First-principles data

Formula	Symmetry	System	Theory	Remark	Result
HfO2	Pca21	Al on Hf's site next to Ti on Hf's site, charge 0, spin 1/2, about C1 symmetry, nucleus: O with 1 Al at 2.01 Å, 2 Hf at 2.05 to 2.17 Å and 1 O at 2.26 Å, 2.26 Å from the atom with the most spin	PBEsol on HSE06 geometries	a lower, rearranged state exists; the electron may be partly the host's own	a_iso(¹⁷O) -43.1 MHz; ¹⁷O anisotropic hfi parameter (A∥ − a)/2 -43.3 MHz; ¹⁷O quadrupole coupling constant -3.41 MHz; Voronoi spin population of the atom 0.275 electrons
α-Al₂O₃	-	Ru incorporated on the Al sublattice, charge +1, spin 1, about C1 symmetry, nucleus: O with 3 Al at 1.86 to 2.02 Å and 1 Ru at 1.95 Å, 1.95 Å from the atom with the most spin	hybrid DFT (HSE06)	-	a_iso(¹⁷O) -2.72 MHz; ¹⁷O anisotropic hfi parameter (A∥ − a)/2 4.04 MHz; Voronoi spin population of the atom 0.080 electrons; s-projected spin magnetization within the atom's PAW sphere 0.001 electrons; spin-up minus spin-down p occupation in the atom's PAW sphere 0.052 electrons
monoclinic ZrO2	P21/c	F on O's site next to interstitial F, charge -1, spin 1/2, on the O site with 3 Zr at a mean 2.09 Å, about C1 symmetry, nucleus: O with 4 Zr at 2.17 to 2.30 Å, 2.19 Å from the atom with the most spin	r2SCAN on HSE06 geometries	in a test radical the isotropic part was over 25% off the all-electron value	a_iso(¹⁷O) -1.17 MHz; ¹⁷O anisotropic hfi parameter (A∥ − a)/2 -3.95 MHz
HfSiO₄	I4₁/amd, No. 141	Zn incorporated on the Hf sublattice, charge -1, spin 1/2, about Cs symmetry, nucleus: O with 1 Si at 1.57 Å and 1 Hf at 2.09 Å, 2.54 Å from the atom with the most spin	r2SCAN on HSE06 geometries	this charge is never the stable one; in a test radical the isotropic part was over 25% off the all-electron value	a_iso(¹⁷O) -19.1 MHz; ¹⁷O anisotropic hfi parameter (A∥ − a)/2 -20.8 MHz
beta-Ga₂O₃	C2/m, No. 12	defect pair of Ca incorporated on the Ga sublattice and N incorporated on the O sublattice, charge +3, spin 1/2, on the O site with 3 Ga at a mean 1.91 Å and the Ga site with 6 O at a mean 2.00 Å, about C1 symmetry, nucleus: O with 1 N at 1.36 Å and 2 Ga at 2.02 to 2.15 Å, 1.36 Å from the atom with the most spin	r2SCAN on HSE06 geometries	in a test radical the isotropic part was over 25% off the all-electron value	a_iso(¹⁷O) -25.8 MHz; ¹⁷O anisotropic hfi parameter (A∥ − a)/2 -22.7 MHz
ordered Hf₀.₅Zr₀.₅O₂	Pc, No. 7	defect pair of Al incorporated on the Hf sublattice and Ta incorporated on the Hf sublattice, polar orthorhombic phase, Hf and Zr in alternate (001) planes, charge -1, spin 1/2, about C1 symmetry, nucleus: O with 1 Ta at 2.11 Å, 2 Zr at 2.13 to 2.27 Å and 1 Hf at 2.27 Å, 2.11 Å from the atom with the most spin	r2SCAN on HSE06 geometries	in a test radical the isotropic part was over 25% off the all-electron value	a_iso(¹⁷O) -2.29 MHz; ¹⁷O anisotropic hfi parameter (A∥ − a)/2 -3.18 MHz
cubic Y2O3	Ia-3	Al on Y's site next to a vacancy of O, charge -1, spin 1/2, on the Y site with 6 O at a mean 2.28 Å, about C1 symmetry, nucleus: O with 1 Al at 1.80 Å and 3 Y at 2.30 to 2.39 Å, 4.39 Å from the atom with the most spin	PBEsol on HSE06 geometries	-	a_iso(¹⁷O) -10.1 MHz; ¹⁷O anisotropic hfi parameter (A∥ − a)/2 -3.36 MHz; Voronoi spin population of the atom 0.024 electrons